HSE06@PBE run on alpha-Ge3N4, uniaxial strain ∥ [0001]: +1.2% finished: calculated band gap E_g = 3.69 eV
RPBE run on K4ZnP2 [R-3m] finished: calculated band gap E_g = 1.14 eV
DFT-r2SCAN run on In2BiSe4 [No. 126] finished: calculated band gap E_g = 1.97 eV
DFT-PBEsol run on Mn3SnP [R-3m] finished: calculated band gap E_g = 0.00 eV
DFT-HSE06 run on BiInO2Te [I4mm], on the lattice of BiInO2Se finished: calculated band gap E_g = 0.00 eV
DFT-HSE06 run on Rb2Pd3S4 [No. 70] finished: calculated band gap E_g = 2.50 eV
DFT-PBEsol run on TiNbGe4 [F222], at 10 GPa finished: calculated band gap E_g = 0.00 eV
DFT-PBE run on Cd3SSe2 [No. 156] finished: calculated band gap E_g = 0.55 eV
PBE0@PBE run on Ta3NbO10 [No. 6], biaxially strained by -3.6% in the (001) plane finished: calculated band gap E_g = 4.79 eV
DFT-PBE run on Si5Ge3 [No. 215] finished: calculated band gap E_g = 0.53 eV
DFT (LDA) run on MnFe2PdNi8 [No. 99] finished: calculated band gap E_g = 0.00 eV
DFT (LDA) run on A15 Mo3Si, +1.5% [110]/[001] shear strain finished: calculated band gap E_g = 0.00 eV; vs experimental value: unstrained Mo3Si (Pm-3n): band gap = 0 eV (a metal, no gap)
DFT-PBE run on PtAl2 [No. 139], biaxially strained by -3% in the (001) plane finished: calculated band gap E_g = 0.00 eV; vs experimental value: unstrained PtAl2 (Fm-3m): band gap = 0 eV (a metal, no gap)
HSE06@PBE run on GeSi5N8 [No. 82] finished: calculated band gap E_g = 5.15 eV
DFT (LDA) run on NbAg [No. 194], lattice parameters set to NbCu values finished: calculated band gap E_g = 0.00 eV
DFT (LDA) run on Ag2Na2PF [No. 99], at 10 GPa finished: calculated band gap E_g = 0.00 eV
HSE06@PBE run on In2SeS, 2D form finished: calculated band gap E_g = 2.55 eV
PBE0@PBE run on MgHgZnTe3 [C2221] finished: calculated band gap E_g = 2.29 eV
DFT-PBE run on Ru2MoGe2Si4 [No. 8] finished: calculated band gap E_g = 0.00 eV
DFT (LDA) run on AlGa2As3 [No. 156] finished: calculated band gap E_g = 0.76 eV
LAK run on NbWSe4 [No. 187] finished: calculated band gap E_g = 0.00 eV
r2SCAN+D3(BJ) run on Ga2Al2SnO8 [C2/m], +2% biaxial strain in the (100) plane, other dimensions held finished: calculated band gap E_g = 3.30 eV
DFT-PBEsol run on Mg2Cd2TeSe3 [No. 160], lattice parameters set to Mg2Zn2TeSe3 values finished: calculated band gap E_g = 0.97 eV
DFT-PBEsol run on Ni3Fe3Sn2 [No. 187] finished: calculated band gap E_g = 0.00 eV
DFT-r2SCAN run on GeSi2O6 [C222], +2.4% biaxial strain in the (001) plane, other dimensions held finished: calculated band gap E_g = 4.95 eV
GW (G0W0@PBE) run on CdI2-type MgI2 [No. 164] finished: calculated band gap E_g = 5.16 eV
HSE06@PBE run on Ge2Bi2Te5 [No. 8] (remark: doubtful: the k-points may have missed a band edge, or a crossing of bands) finished: calculated band gap E_g = 0.52 eV
PBE0+D3(BJ) run on MgH2 [Pa-3] finished: calculated band gap E_g = 4.40 eV
DFT-r2SCAN run on Mn2OSe [No. 119] (remark: not the ground state) finished: calculated band gap E_g = 0.00 eV
GLLB-SC run on AgP2BiSe6, 2D form, under an in-plane biaxial strain of +1.5% finished: calculated band gap E_g = 2.71 eV
DFT-HSE06 run on Cd3ZnS3Se [No. 6], uniaxial strain ∥ [010]: +0.75% finished: calculated band gap E_g = 2.24 eV
DFT-PBE run on CdZnO2 [No. 160], lattice parameters set to MgZnO2 values finished: calculated band gap E_g = 0.00 eV